Computed values

Zr5Sb3P (space group P6_3/mcm), neutral Sb monovacancy (VSb), cell size N_atoms = 36 by DFT-HSE06 => DOS within ~0.4 eV of E_F 0.447 states/eV per atom
Al5InCaBa4 (space group P-6m2), Hg incorporated on the Al sublattice (HgAl) (4-fold site), 1-in-20 replacement by r2SCAN+SOC => DOS within ~0.4 eV of E_F 0.561 states/eV per atom